First-principles data

charge-compensated Y/Sc co-doped polar orthorhombic HfO2 (Pca2_1) with Y on 3.12% and Sc on 3.12% of cation sites and vacancies on 1.56% of O sites, fully relaxed, single Hf30YScO63 SQS
functional: PBEsol
remark: not checked against measurements
lattice constant a: 5.231 angstrom
unit-cell dimension along the b axis: 5.028 angstrom
c: 5.063 angstrom

N-substituted anatase TiO2 with 2 of the O atoms replaced and 1 removed in every 8 formula units, energetically most favorable arrangement found, stress-free (C2/m), referred to the ideal anatase cell with a ≤ b
functional: r2SCAN+rVV10
remark: not checked against measurements
a: 3.718 angstrom
length of lattice vector b: 3.880 angstrom
lattice constant c: 9.866 angstrom
V_f.u.: 35.55 Å³
maximum deviation of the cell angles from 90°: 2.1 degrees